First-principles data

compound; space group; system; expt.; method; remark; result
NbW3C4; Fmm2; -; -; HSE12; -; N(E) within ~0.4 eV of EF 0.269 states/eV per atom
orthorhombic InCuSrSe3; Cmcm, #63; -; -; GGA-PBEsol; -; formation energy per atom -0.9 eV/atom
thortveitite (Sc2Si2O7); C2/m; neutral Sc vacancy, 33-atom cell; -; HSE; -; "calculated largest Eg near the Fermi energy 4.464 eV; calculated HOMO-LUMO gap 0.794 eV; total magnetization of the cell 3 Bohr magnetons; largest single-site spin moment (m_max) 0.620 Bohr magnetons"
monoclinic Zn3Cd2S5; C2, #5; (1 0 0) surface plane, t_film = 4.4 Å; -; r²SCAN; -; surface energy 0.8 J/m^2
orthorhombic CuAgLa2; Pmn21, #31; (1 0 0) surface plane, t_film = 7.0 Å; -; r2SCAN+SOC; -; electron work function 3.1 eV
orthorhombic MoUC2; Pnma, #62; (0 0 1) surface plane, t_film = 16.5 Å; -; r²SCAN; -; electron work function 4.8 eV
trigonal Al3ZnSc3Ge2; P31m, #157; neutral Al self-interstitial, simulation box of 27 atoms; -; r²SCAN; -; N(E) within ~0.4 eV of EF 0.435 states/eV per atom
PbCa2Br6; -; neutral vacancy on the Br sublattice (next to 1 Ca and 2 Pb) in a sheet, simulation box of 27 atoms; -; r²SCAN; doubtful; CBM depth below vacuum 4.3 eV
Hf4InSn; P4/mcc; (101) surface, 8.6 Å film; -; r2SCAN+SOC; doubtful: it includes the strain energy of another functional's geometry; surface energy 1.6 J/m^2
triclinic Ag3CuSi2S2Se4; P1, #1; -; -; r²SCAN; -; formation energy per atom -0.4 eV/atom
hexagonal thorium disilicide (ThSi2); P6/mmm, #191; -; a = 4.136, c = 4.126 Å (AlB2 type, low-temperature form); r²SCAN; -; "a-axis length 4.113 Å; unit-cell parameter c 4.178 Å"
ScIr2Ga4; R-3m; (0001) surface, 20.7 Å film; -; r²SCAN; -; calculated bandgap energy 0.0 eV
orthorhombic Al3AgSc4; Pmmm, #47; -; -; r2SCAN+SOC; -; N(E) within ~0.4 eV of EF 0.626 states/eV per atom
monoclinic Bi2Ag2RbCs3; Pm, #6; -; -; mBEEF; doubtful: it includes the strain energy of another functional's geometry; formation energy per atom -0.4 eV/atom
Al6P5Sb; C2; -; -; GGA-PBEsol; -; CBM effective mass 0.29 m0
orthorhombic RhNbAs2; Pnma, #62; -; -; MACE-MPA-0 (machine-learned potential); without LO-TO splitting; ω_max(Γ) 205 cm⁻¹